DFT results

Cu2O(100) with 5.6 bridging OH per 100 Å² (model for the native oxide on copper), reaction Mo(MeCp)(CO)2(NO) → C8H6MoNO3* + H* (by C-H scission; Mo(MeCp)(CO)2(NO) = dicarbonyl(methylcyclopentadienyl)(nitrosyl)molybdenum), 1.43 nm² of surface per supercell by r²SCAN+rVV10 -> H–O separation at the saddle point for the bond that forms 1.06 Å, C–Cu separation at the saddle point for the bond that forms 1.92 Å, dTS(C–H) of the bond cleaved in the reaction 1.64 Å, lower bound for the imaginary normal-mode frequency of the first-order saddle point 30 cm^-1